| Formula | Space group | Method | Remark | Result |
|---|---|---|---|---|
| NiSc2O4 | P-1 | r2SCAN+U | - | volume 11.1 Å³/atom |
| Mn5S8 | C2/m, monoclinic | r2SCAN+rVV10 | the magnetic order is undecided | largest atomic moment 4.01 μB; magnetisation 0.33 T; size of the spin polarisation at Fermi level 25 % |